Simulation summary

Crystal & Symmetry & Functional & Result \\
\hline
Pd7B3 & P63mc, no. 186 & r2SCAN & permittivity at 633 nm (ε1) -3.6; permittivity at 633 nm (ε2) 15 \\
Ca2PtInO6 & P21/c, no. 14 & r2SCAN & states at the Fermi level 0.43 per eV per atom \\
Nb2V3Ge & R-3m, no. 166 & r2SCAN & plasma frequency 3.64 eV; rms Fermi velocity 2.90 ×10⁵ m/s; resistivity times mean free path 11.3 ×10⁻¹⁶ Ω m²; lowest plasma frequency 3.57 eV; highest plasma frequency 3.78 eV; resistivity times mean free path along best axis 10.9 ×10⁻¹⁶ Ω m² \\
K4Sm3NpS8 & R-3m, no. 166 & r2SCAN+rVV10 & electron density of states mass 0.59 m_e; effective density of conduction states at 300 K 1.1e+19 per cm³; distance to the next conduction band of its spin 0.01 eV; distance to the conduction bottom of the other spin 0.12 eV; hole mass 2.2 m_e; hole density of states mass 2.7 m_e \\